First-principles data

LDA run on ordered PbSnSe0.5S0.5Te in Pm finished: excess enthalpy over a mechanical mixture of P21/m PbSnSTe and P21/m PbSnSeTe = 1.891 meV atom⁻¹